{"compound": "CaY3Zr2N6(100) slab", "space_group": "C2/m", "system": "film 14.2 angstroms in thickness", "method": "r²SCAN+rVV10+SOC", "electronic density of states near the Fermi level (within about 0.2 eV) [states/eV per atom]": 0.118}